Calculated properties

DFT-PBEsol predicts that tetragonal LiNaO (lithium sodium oxide) in P4/nmm (-2.4% biaxial strain in the (001) plane, other dimensions held) has a mean nearest-neighbor separation of 2.094 Å, a shortest Na nearest-neighbour distance of 2.352 Å and a longest Na–X distance (X = first-shell neighbor) of 2.988 Å.
DFT-PBE gives MoNb in P4/mmm (on the lattice of MoNi) a mean nearest-neighbor separation of 2.634 Å and a mean distance d_avg of the 12 nearest atoms from the Nb site of 2.653 Å.
DFT-PBEsol predicts that Au4CuAgSn6 in P3m1 (+1.5% uniaxial strain along [0001], other dimensions held) has a mean nearest-neighbor separation of 2.767 Å, a shortest Au nearest-neighbour distance of 2.610 Å and a longest Au–X distance (X = first-shell neighbor) of 2.867 Å.
DFT-PBE gives Ga2Al2SbAs3 in Cm (+2.25% biaxial strain in the (010) plane, other dimensions held) a mean nearest-neighbor separation of 2.546 Å, a shortest Ga nearest-neighbour distance of 2.513 Å and a longest Ga–X distance (X = first-shell neighbor) of 2.690 Å.
DFT-PBE gives trigonal PbGeNAs in P3m1 (on the lattice of PbTiNAs) a mean nearest-neighbor separation of 2.269 Å and a mean distance d_avg of the 3 nearest atoms from the Ge site of 2.020 Å.
DFT-PBEsol gives orthorhombic TaOS in Pmn21 (on the lattice of TaOSe) a mean nearest-neighbor separation of 2.099 Å and a mean distance d_avg of the 3 nearest atoms from the S site of 2.502 Å.
DFT-PBE predicts that tetragonal InGaScN3 (indium gallium scandium nitride) in I4mm (on the lattice of InGaAlN3) has a mean nearest-neighbor separation of 2.070 Å and a mean distance d_avg of the 5 nearest atoms from the Sc site of 2.129 Å.
DFT-PBEsol gives tetragonal Nb4VN5 (niobium vanadium nitride) in I4/mmm (+3% biaxial strain in the (100) plane, other dimensions held) a mean nearest-neighbor separation of 2.167 Å, a shortest Nb nearest-neighbour distance of 2.199 Å and a longest Nb–X distance (X = first-shell neighbor) of 2.345 Å.
DFT-PBEsol predicts that monoclinic Si2CGe in Pm (-2.25% biaxial strain in the (001) plane, other dimensions held) has a mean nearest-neighbor separation of 2.002 Å, a shortest C nearest-neighbour distance of 1.872 Å and a longest C–X distance (X = first-shell neighbor) of 1.962 Å.
DFT-PBE gives trigonal Sr3CdNb2O9 (strontium cadmium niobium oxide) in P-3m1 (on the lattice of Sr3MgNb2O9) a mean nearest-neighbor separation of 2.121 Å and a mean distance d_avg of the 6 nearest atoms from the Cd site of 2.141 Å.
DFT-r2SCAN predicts that tetragonal BaSrHf2O6 (barium strontium hafnium oxide) in P4/mmm (+1.2% shear strain between [110] and [001]) has a mean nearest-neighbor separation of 2.228 Å, a shortest Hf nearest-neighbour distance of 2.040 Å and a longest Hf–X distance (X = first-shell neighbor) of 2.094 Å.
DFT-PBEsol gives trigonal MoNbN (molybdenum niobium nitride) in P3m1 (on the lattice of TaNbN) a mean nearest-neighbor separation of 2.134 Å and a mean distance d_avg of the 3 nearest atoms from the Mo site of 2.116 Å.
DFT-PBE gives kesterite-type copper zinc tin sulphide (+3.38% shear strain between [100] and [001]) a mean nearest-neighbor separation of 2.341 Å, a shortest Sn nearest-neighbour distance of 2.462 Å and a longest Sn–X distance (X = first-shell neighbor) of 2.480 Å.
DFT-PBEsol predicts that trigonal Ni-Cu-Al compound NiCuAl in P3m1 (+3.6% biaxial strain in the (10-10) plane, other dimensions held) has a mean nearest-neighbor separation of 2.507 Å, a shortest Cu nearest-neighbour distance of 2.575 Å and a longest Cu–X distance (X = first-shell neighbor) of 2.743 Å.
DFT-PBE predicts that tetragonal Sc-Au-Sn compound Sc2Au2Sn in P4/mbm (on the lattice of Sc2Ni2Sn) has a mean nearest-neighbor separation of 2.665 Å and a mean distance d_avg of the 9 nearest atoms from the Au site of 2.718 Å.
DFT-r2SCAN gives HfTiRu2O8 in P2/m (+2.4% uniaxial strain along [100], other dimensions held) a mean nearest-neighbor separation of 2.000 Å, a shortest Ti nearest-neighbour distance of 1.993 Å and a longest Ti–X distance (X = first-shell neighbor) of 2.019 Å.
DFT-PBEsol predicts that SrMgSe2 in R-3m (+1.5% biaxial strain in the (0001) plane, other dimensions held) has a mean nearest-neighbor separation of 2.887 Å, a shortest Sr nearest-neighbour distance of 3.074 Å and a longest Sr–X distance (X = first-shell neighbor) of 3.074 Å.
DFT-PBEsol predicts that a freestanding sheet of BO2N (+1% uniaxial strain in its plane, at right angles to a shortest lattice vector, other dimensions held) has a mean nearest-neighbor separation of 1.433 Å, a thickness between the outermost atoms of 2.617 Å, a shortest O nearest-neighbour distance of 1.369 Å and a longest O–X distance (X = first-shell neighbor) of 1.498 Å.
DFT-PBE predicts that tetragonal TiTaNb5N7 (titanium tantalum niobium nitride) in I4mm (+3.6% shear strain between [001] and [100]) has a mean nearest-neighbor separation of 2.167 Å, a shortest Ti nearest-neighbour distance of 2.068 Å and a longest Ti–X distance (X = first-shell neighbor) of 2.186 Å.
DFT-PBEsol gives NbV3O8 in P2/m (+2.4% shear strain between [100] and [010]) a mean nearest-neighbor separation of 1.906 Å, a shortest O nearest-neighbour distance of 1.827 Å and a longest O–X distance (X = first-shell neighbor) of 2.089 Å.
DFT-PBE gives trigonal Al3NPAs in P3m1 (on the lattice of Ga3NPAs) a mean nearest-neighbor separation of 2.195 Å and a d_avg (Al site to first-shell neighbours) of 2.290 Å.
DFT-PBEsol predicts that tetragonal GeGa2Te4 in I-4m2 (on the lattice of GeSb2Te4) has a mean nearest-neighbor separation of 2.870 Å and a mean distance d_avg of the 6 nearest atoms from the Ga site of 2.957 Å.
DFT-PBE gives monoclinic Hf5NbN6 (hafnium niobium nitride) in C2/m (+1.5% biaxial strain in the (001) plane, other dimensions held) a mean nearest-neighbor separation of 2.255 Å, a shortest Nb nearest-neighbour distance of 2.309 Å and a longest Nb–X distance (X = first-shell neighbor) of 2.355 Å.
DFT-PBE gives a sheet of MoSTe a mean nearest-neighbor separation of 2.530 Å, a thickness between the outermost atoms of 3.374 Å, an a-axis length of 3.362 Å and a mean distance d_avg of the 3 nearest atoms from the Mo site of 2.438 Å.